DFT results

Compound & Symmetry & Case & Theory & E$_{vac}$ − E$_{F}$ [eV] \\
\hline
tetragonal Mn$_{2}$AgAl$_{3}$ (110) surface & P4/mmm & 7.8 Å thick & DFT (r2SCAN) & 4.61 \\
ScZnIn$_{2}$ & - & (001) slab, thickness ≈ 7 Å, indexed as {0001} in the underlying hexagonal cell, Hg substituted for the outermost In & TM & 3.95 \\
CaY$_{2}$Ru & - & (110) slab, ~10 Å thick, indexed on the ordered crystal's axes & rev-vdW-DF2 & 3.23 \\
hexagonal Ca$_{2}$Zn$_{2}$SiGe (11$\bar{2}$0) surface & P$\bar{6}$m2 & 6.3 Å thick & DFT (PBEsol) & 4.13 \\
orthorhombic Sc$_{6}$Ru$_{5}$Ag (001) surface & Immm & 6.7 Å thick & DFT (PBEsol) & 4.26 \\
hexagonal YNiSn (10$\bar{1}$0) surface & P$\bar{6}$2m & 18.7 Å thick & r2SCAN+rVV10 & 3.37 \\
BaMgAu$_{2}$Zn & - & (100) slab, slab thickness of about 9 Å & hybrid DFT (HSE06) & 3.33 \\
orthorhombic AuAg$_{2}$ (100) surface & Immm & 5.7 Å thick & hybrid DFT (HSE06) & 4.21 \\
tetragonal Mg$_{2}$Rh$_{3}$In (110) surface & P4/mmm & 6.6 Å thick & DFT (PBEsol) & 4.43 \\
SrScIn & - & (100) slab, thickness ≈ 7 Å, indices referred to the ordered cell, Al substituted for the outermost In & DFT (r2SCAN) & 3.25 \\
CoPt2Ni2Si4 & P3m1 & (11-20) surface, 7.8 Å film & BEEF-vdW & 5.13 \\
tetragonal TaRh$_{2}$Al (100) surface & I4/mmm & 10.1 Å thick & DFT (LDA) & 4.86 \\
tetragonal Ga$_{2}$GeBi (110) surface & I$\bar{4}$2d & 8.5 Å thick & r2SCAN+SOC & 4.13 \\
orthorhombic WPd$_{4}$Au (110) surface & Pmmm & 4.5 Å thick & DFT (PBEsol) & 5.09 \\
Ca2Mg5Y & I4/mmm & (100) surface, 5.3 Å film & r2SCAN+D3(BJ)-ATM & 3.24 \\
Ba2MgSn6 & P-3m1 & (11-20) surface, 10.4 Å film & v2-sregTM & 3.95 \\